DFT results

titanium ruthenium niobium oxide TiRu2NbO8 (space group Cmmm, #65); r²SCAN; electronic DOS in a window of about ±0.4 eV centered on the Fermi energy: 0.355 states/eV per atom; spin polarization P close to the Fermi level: -68.89 %; largest atomic spin magnetic moment: 0.893 μB
MoNbSSe3 (space group P3m1, #156), As-on-Se substitution (site 1 of 3), 1 in 12; optB88-vdW (remark: doubtful); electronic DOS in a window of about ±0.4 eV centered on the Fermi energy: 0.568 states/eV per atom
Nb3TiC2N2 (space group P3m1, #156); PBEsol; electronic DOS in a window of about ±0.4 eV centered on the Fermi energy: 0.527 states/eV per atom
ordered Ta0.75Nb0.25C (space group I4/mmm, #139), neutral vacant Ta site (site 2 of 2), 32-atom cell; r²SCAN; electronic DOS in a window of about ±0.4 eV centered on the Fermi energy: 0.296 states/eV per atom
Ta2NbSb (space group Ama2); LAK; electronic DOS in a window of about ±0.4 eV centered on the Fermi energy: 0.437 states/eV per atom; E_mix (ref. Nb3Sb and Ta3Sb, both Pm-3n): 2.410 meV atom⁻¹
Ge7C (space group P-43m); PBEsol; electronic DOS in a window of about ±0.4 eV centered on the Fermi energy: 0.138 states/eV per atom
ordered Ta0.25Nb0.75C (space group Pm-3m, #221), neutral vacant Ta site, 32-atom cell; WC; electronic DOS in a window of about ±0.4 eV centered on the Fermi energy: 0.338 states/eV per atom
manganese iridium cobalt germanide Mn2IrCoGe2 (space group P-6m2, #187); RPBE; electronic DOS in a window of about ±0.4 eV centered on the Fermi energy: 0.697 states/eV per atom; spin polarization P close to the Fermi level: -9.73 %; largest atomic spin magnetic moment: 2.902 μB
Co3Nb2TaGe2Si (space group Amm2, #38); revPBE (remark: doubtful: the average over energy may be far from the value at the Fermi level itself, and can even change the other way); electronic DOS in a window of about ±0.4 eV centered on the Fermi energy: 0.802 states/eV per atom
Nb2HfCN2 (space group P-3m1, #164), neutral Nb on the Hf site, 24-atom cell; PBE; electronic DOS in a window of about ±0.4 eV centered on the Fermi energy: 0.377 states/eV per atom
Ni3Co3P2As4 (space group Cm, #8); r²SCAN; electronic DOS in a window of about ±0.4 eV centered on the Fermi energy: 0.420 states/eV per atom
silver tetrathioarsenate (space group P-43m, #215), neutral As on the S site, 32-atom cell; PBE (remark: doubtful); electronic DOS in a window of about ±0.4 eV centered on the Fermi energy: 0.291 states/eV per atom